Compound	Space group	Case	Functional	Bulk elastic modulus [GPa]	observed
Pt3Te2	R32, #155	-	PET-OMat-S (machine-learned potential)	109	-
Hg2CdSeTe2	P3m1, #156	-	DFT (PBEsol)	45	-
TaCoPtAl5	Pmm2, #25	-	HSE06 hybrid DFT	156	-
TaC	P63/mmc	-	r2SCAN meta-GGA	268	TaC (rock salt, Fm-3m): bulk modulus 283 GPa (single crystal, from measured single-crystal elastic constants)
BiGaSO6	P312, #149	-	DFT (PBEsol)	165	-
Sn2Si11C	Imm2, #44	-	PET-OMat-S (machine-learned potential)	81	-
Ni3Mn3Ga2	Pmmm, #47	fixed Ni3Zn3Ga2 cell	r2SCAN meta-GGA	157	-
Na2BrI	P4/mmm	-	DFT (PBEsol)	20	-